compound, symmetry, case, theory, remark, mean density of states in a window of roughly ±0.2 eV centred on EF [states/eV per atom]
Ge₂PdSrZn, "I4̄m2, #119", "(100) surface, 4.3 Å slab", r²SCAN+SOC, -, 0.487
ordered HfS₁.₅Te₀.₅, "Pm, #6", -, rev-vdW-DF2, -, 0.095
Y2NiGe6, Amm2, "(010) surface, 4.0 Å film", HSE06, -, 0.411
HfIrNb₂O₈, "Cmmm, #65", "(010) surface, 10.2 Å slab", vdW-DF2, "doubtful: the run may have ended in a false, metastable or unconverged electronic or spin state", 0.168
Zr2V3Ir, P63/mmc, "(10-10) surface, 8.9 Å film", HSE06, -, 0.803
Au₄Ga₂Y₃, "C2/m, #12", -, LDA, -, 0.514
AlCuIrZr, "F4̄3m, #216", "(110) surface, 6.6 Å slab", MS1, -, 0.593
NiYZn₃, "P2₁/m, #11", "(010) surface, 4.0 Å slab", LDA, -, 0.584
Hf₂S₃TaTe₃, "Cm, #8", "two-dimensional crystal, 1 monolayer", r²SCAN+rVV10, -, 0.420
Al₃Ir₂RhZr₃, "P6̄2m, #189", "(101̄0) surface, 12.2 Å slab", HSE06, -, 0.557
MgPtIn, F-43m, "(110) surface, 8.9 Å film", r2SCAN, -, 0.409
Co₂HfSc, "P4/mmm, #123", "(110) surface, 6.6 Å slab", r2SCAN, doubtful, 0.586
HfPdSi, "P6̄2m, #189", "(101̄0) surface, 13.2 Å slab", HSE06, -, 0.226
Hf6In5Sb, Cmmm, "(010) surface, 6.6 Å film", PBEsol, -, 0.887
ZrRhAs, Pnma, "(010) surface, 3.9 Å film", r²SCAN+D3(BJ)+SOC, -, 0.705
Mg₃Pd, -, "(112̄0) slab, approx. thickness 12 Å, Cd instead of the outermost Mg", PBEsol, -, 0.493